compound; symmetry; method; volume per atom [Å3/atom]
Hf2RhCu; P4/mmm; PET-OMAD-S (machine-learned potential); 16.7
Mg2LuAg; F-43m; rev-vdW-DF2; 21.6
ZnAgAl2; P4/mmm; PBEsol; 15.9
In5P2As3; Imm2; r2SCAN; 27.4